First-principles data

crystal  space group  functional  polycrystalline shear modulus in the Voigt-Reuss-Hill approximation [GPa]  E_Hill [GPa]  elastic tensor component C11 [GPa]  elastic tensor component C12 [GPa]  elastic tensor component C44 [GPa]  isotropic Poisson ratio (VRH)
Bi3GaBr3  Pm-3m  PET-OMat-S (machine-learned potential)  6.35  17.98  69.03  19.34  1.24  0.416